Calculated properties

- decomposition of adsorbed SiH$_2$I$_2$ to adsorbed SiH$_2$I and adsorbed I on the silicon-terminated (10-11) face of hexagonal MoSi$_2$: RPBE//rev-vdW-DF2 (remark: not checked against measurements; the surface itself rearranges) ΔE$_{rxn}$ (species adsorbed separately) -0.86 eV
- a-SiO$_2$ surface at a coverage of 4.1 Si-CH$_3$ nm⁻², etch step (*O)3Si(CH3) + HF(g) + NH3(g) → (*O)2SiF(CH3) + *OH + NH3(g) (HF breaking the Si-O back bond, with NH3 as the proton's relay), initial coordination shell of the reacting Si: 3 O at 1.61, 1.64 and 1.66 Å plus 1 C at 1.84 Å, scissile bond 1.66 Å, supercell area 1.45 nm²: r2SCAN+rVV10 (remark: this method missed its lab check on barriers; may include the release of crowding strain; one patch of a glass that a learned potential made; one site of one small amorphous model) activation barrier relative to the adsorbed reactants 0.35 eV, TS energy relative to isolated reactants -0.88 eV, reverse barrier height measured from the adsorbed product state 1.53 eV
- amorphous InGaZnO$_4$ with a low mass density of 5.53 g cm⁻³, Ga atom (bonded to 5 O at 1.85 to 2.26 Å), defect-free quenched configuration #8: r²SCAN (remark: such values missed their lab check; a learned potential made the glass) ⁷¹Ga QCC (C_Q) 25.4 MHz, η (EFG) 0.19
- the reaction BHOC(CH3)(CHC(CH3)(O))* → acac* + BH* on Ru(0001), acac: acetylacetonate: harmonic transition-state theory on rev-vdW-DF2 (remark: this method missed its lab check on barriers) log10 of the forward rate constant in s⁻¹ at 200 °C 0.1, log10 of the forward rate constant in s⁻¹ at 300 °C 2.3, log10 of the forward rate constant in s⁻¹ at 400 °C 3.9, 300 °C reverse rate constant per site at unit coverages, log10(k/s⁻¹) 7.3
- gaseous RuEt(CO)⁻, singlet, anion of: carbonyl(ethyl)ruthenium: r2SCAN-D4//ωB97X-D3(BJ) (remark: a ground state's spin is unsure) ΔE(singlet → triplet) excluding zero-point energy 0.18 eV
- a-InGaZnO (In:Ga:Zn = 1:4:1), Ga atom (bonded to 4 O; 3.90 Å from the defect) (the higher in coupling of 2 such) at an O vacancy holding one H (charge -1; as H on metal; the missing O was bonded to 3 Ga; nearest metals Ga at 1.5 Å, Ga at 1.6 Å, Ga at 2.1 Å, Ga at 2.7 Å and Ga at 3.4 Å): r²SCAN (remark: such values missed their lab check; a learned potential made the glass; metals trap two of the electrons, and in HSE06 such forms are almost never as stable as charge +1) ⁷¹Ga QCC (C_Q) 22.8 MHz, η (EFG) 0.42
- W(NtBu)2(NMe2)2 adsorbed on Mo(110), with half a layer of O in threefold hollows (2×1), molecularly adsorbed at 0.55 per nm²: r2SCAN+rVV10 (remark: not checked against measurements) adsorption energy E$_{ads}$ (negative = exothermic) -2.45 eV
- splitting of adsorbed C2 into 2 adsorbed carbon atoms on the (0001) surface of cobalt: harmonic transition-state theory on RPBE//rev-vdW-DF2 log10 of the forward rate constant in s⁻¹ at 200 °C -4.0, log10 of the forward rate constant in s⁻¹ at 300 °C -1.0, log10 of the forward rate constant in s⁻¹ at 400 °C 1.1, 300 °C reverse rate constant per site at unit coverages, log10(k/s⁻¹) 4.2
- a free-standing (101) film of 2 cation layers cut from tetragonal (P42/nmc) HfO2, indexed on a 3.6 × 3.6 × 5.2 Å cell, with 4 H2O taken up on each face per 45 Å² cell: HSE06 on r2SCAN+rVV10 geometries (remark: not checked against measurements; it may have no barrier to the lower form; sensitive to the arrangement of H; only metastable; the k-mesh can miss a band edge) electron affinity from the bulk CBM, averaged over both surfaces 0.35 eV
- As on the N site at the 180° domain boundary on the (11-20) plane in wurtzite AlN, armchair IDB, q = 0, 1 defect per 107 Å² of wall, rigid planar wall motion: r2SCAN+rVV10 (remark: not checked against measurements) migration barrier for the domain-wall step through the defect, easier direction 1.794 eV, E$_a$ for the wall step through the defect, harder direction 1.794 eV, overall energy barrier for the domain wall to pass the defect, easier direction 2.243 eV, overall DW propagation barrier across the defect site (harder direction) 2.243 eV, energy barrier for moving the defect-free domain wall over the same wall area 2.042 eV
- Si(111) terminated with one H per outermost Si atom, etch step (*Si)3SiH + HF(g) → (*Si)2SiHF + *SiH (HF breaking the Si-Si back bond), 1.15 nm² supercell: transition-state theory on r2SCAN+rVV10 (remark: this method missed its lab check on barriers) log10 of the reaction rate per free site (s⁻¹) from the gas at 1 Torr and 25 °C -23.6, log10 of the reaction rate per free site (s⁻¹) from the gas at 1 Torr and 250 °C -12.1, log10 of the reaction rate per free site (s⁻¹) from the gas at 1 Torr and 600 °C -5.8, log10(k/s⁻¹) from the adsorbed state at 25 °C -16.8
- amorphous Si$_3$N$_4$ with areal densities of 4.3 × 10¹⁴ NH$_2$/cm² and 4.3 × 10¹⁴ NH/cm², Si atom (bonded to H and 3 Cl, and to N of the surface) of intact adsorbed SiHCl3, adsorbed at a surface density of 0.86 × 10¹⁴ per cm²: PBEsol ΔSCF on r2SCAN+rVV10 geometries (remark: its lab check passed, but had no case like this; one small patch, and a learned potential made the glass; the surface is metastable, as it has a lower form) binding energy E$_b$ of the silicon 2p3/2 level with respect to the vacuum level of the surface without adsorbates (calibrated to one measured line) 106.65 eV, Si 2p3/2 core-level shift with respect to the substrate line 1.54 eV
- zinc-blende SiGe in F-43m, interstitial Pd, an ordered alloy, in the lowest form on its migration path: r²SCAN (remark: not checked against measurements) isotropic elastic dipole in charge state 0 (positive for lattice expansion) 5.4 eV
- thermal ALD of NiSi on Ni/Si-terminated NiSi(111) from Ni(iPr-amd)2, then SiH4, then H2, doses: 10 Pa for 2 s then 100 Pa for 10 s then 100 Pa for 10 s, with 5 s purges, iPr-amd: N,N'-diisopropylacetamidinate: a mean-field microkinetic model on r2SCAN+rVV10//rev-vdW-DF2 (worse than guessing on published processes) (remark: this model missed its lab check; growth from the precursor alone may be false; the precursor already loosens a ligand as it lands; the model has no sink for the precursor's carbon, so any that stays limits growth; no growth of NiSi, with solid SiC favoured; that may be false, as this functional puts deposition too far uphill) net Ni GPC at 300 °C 0.00 atoms/nm², net Si GPC at 300 °C 0.00 atoms/nm²
- the first transition state in the aqueous cleavage of the Si-O bond of Si(OH)2-O in the ring Si(OH)2O(SiH2O) (a cluster model of strained SiO2) by F⁻, 3 further explicit waters, etchant at 1 mol/L, associative path; at this point: Si-F forms: ωB97M-V/SMD//B3LYP-D4 Wiberg index of the scissile Si–O bond to the leaving group 0.64, central Si atomic charge (IAO) 1.90 e, net atomic charge of the leaving O from IAO population analysis -1.04 e, Wiberg bond index of the forming Si–F bond 0.12
- a-In-Zn-O (cation ratio In:Zn = 1:3), O atom (bonded to 4 Zn; 2.58 Å from the defect) at an O vacancy holding one H (charge +1; as H on metal; the missing O was bonded to 1 In and 3 Zn; nearest metals Zn at 1.9 Å, In at 2.1 Å, Zn at 2.3 Å, Zn at 2.8 Å and Zn at 3.2 Å): r²SCAN (remark: not checked against measurements; a learned potential made the glass; without the cell's charged background, about 0.2 eV higher per unit of positive charge; with the core hole its sign may differ) initial-state O 1s core-level binding energy shift relative to the O average in the defect-free film 0.48 eV, ΔE$_B$(O 1s, initial state) with respect to the same site in the defect-free cell 0.30 eV
- elementary step SiBr$_3$Cl* + * → SiBr$_2$Cl* + Br* on Mo$_3$Si(110) with Si termination: harmonic transition-state theory on rev-vdW-DF2 (remark: this method missed its lab check on barriers; DFT didn't follow the whole path) log10 of the forward rate constant in s⁻¹ at 200 °C 11.7, log10 of the forward rate constant in s⁻¹ at 300 °C 11.8, log10 of the forward rate constant in s⁻¹ at 400 °C 12.0, 300 °C reverse rate constant per site at unit coverages, log10(k/s⁻¹) -2.5, common logarithm of the reaction probability per molecule striking the surface from the gas at 300 °C -0.3
- cubic Al1 Pt1 in P2$_1$3, free-standing (100) nanofilm (thickness 2.19 nm), 18 layers of atoms, each face ending in aluminum and platinum, cut 0.92 Å above the Al/Pt layer beneath: RPBE on rescaled r2SCAN geometries (remark: not checked against measurements) excess energy with respect to bulk at 0 K 0.103 eV atom⁻¹, surface excess energy based on nominal area at 0 K 1.22 J/m^2
- (110)-cut slab of B1-MgO (Fm-3m) with 10 cationic layers and vacuum on both sides, cell: 2×2, cell area: 50 Å², H$_2$O uptake: 3 per face per cell: LDA on r2SCAN+rVV10 geometries (remark: the same calculation in r2SCAN+rVV10 missed its lab check) surface energy σ (mean of both faces, relative to the crystal and free H2O at 0 K) 0.07 J/m^2, total-energy change on adsorption per H$_2$O added to the pristine slab (negative if stabilizing) -2.563 eV
- otherwise clean GaAs(001)-c(4×4)β, reaction C2H5* → H* + C2H4(g) (β-hydride elimination; the group's β H atom goes to a surface As atom that is bonded to its site) at the two atoms of one dimer (As-C2H5 and bare As), central dimer of the block, 1.28 nm² surface cell: RPBE//r2SCAN+rVV10 (remark: not checked against measurements; a higher saddle may lie on the way; a lower path may exist; other bonds change too; the saddle covers only part of the step) activation energy of the reverse reaction starting from the adsorbed products 0.47 eV
- gas-phase reaction Ga(NHtBu)3 → Ga(NHtBu)2 + NHtBu: ωB97M-V//PBE0-D3(BJ) (remark: not checked against measurements) bond-breaking enthalpy at 298 K 344.5 kJ mol⁻¹, ΔG$_r$ at 298 K and 1 bar 282 kJ mol⁻¹, ΔG$_r$ at 500 K and 1 bar 237 kJ mol⁻¹, ΔG$_r$ at 700 K and 1 bar 193 kJ mol⁻¹
- alpha-aluminium oxide in R-3c, substitutional Ag on the Al site (Ag$_{Al}$), charge -2, atom: O with 3 Al at 1.77 to 1.86 Å and 1 Ag at 2.08 Å, 2.1 Å from the defect: PBEsol ΔSCF on r2SCAN geometries (remark: such values missed their lab check) ΔBE(O 1s) vs. defect-free bulk -1.49 eV
- Ti(N(CH3)2)2 adsorbed on Si-terminated C54-TiSi2(111): rev-vdW-DF2 shortest Ti–Si bond length between adsorbate and surface 2.55 angstrom, d$_{min}$(Ti_ads-Ti_surf) 2.69 angstrom, shortest N–Si bond length between adsorbate and surface 1.87 angstrom, longest titanium-nitrogen bond length in the adsorbate 2.29 angstrom, longest carbon-nitrogen bond length in the adsorbate 1.48 angstrom
- a-InGaZnO (In:Ga:Zn = 5:1:3), O atom (bonded to 1 In, 1 Ga and 2 Zn; 2.81 Å from the defect) at interstitial H (charge -1; as a hydroxyl; nearest metals Ga at 2.4 Å, Ga at 2.6 Å, Zn at 2.6 Å, In at 2.7 Å and In at 2.8 Å): r²SCAN (remark: such values missed their lab check; a learned potential made the glass; it may ionize in a larger cell; metals trap two of the electrons, and in HSE06 such forms are almost never as stable as charge +1; includes a lasting rearrangement of the glass) C_Q(¹⁷O) 3.45 MHz, η (EFG) 0.46